indium zinc oxide (amorphous, 1 In per 5 Zn), Zn atom (bonded to 5 O; 3.39 Å from the defect) at interstitial H (charge -1; as H on metal; nearest metals Zn at 1.7 Å, Zn at 1.7 Å, Zn at 2.9 Å, Zn at 3.1 Å and Zn at 3.2 Å) by r²SCAN (remark: not checked against measurements; a learned potential made the glass; usually not the lowest form at this charge; without the cell's charged background, about 0.2 eV higher per unit of positive charge; with the core hole its sign may differ) → Zn 1s binding energy shift in the initial-state approximation, relative to the Zn mean in the pristine film 0.08 eV, ΔEB(Zn 1s, initial state) with respect to the same site in the defect-free cell -0.23 eV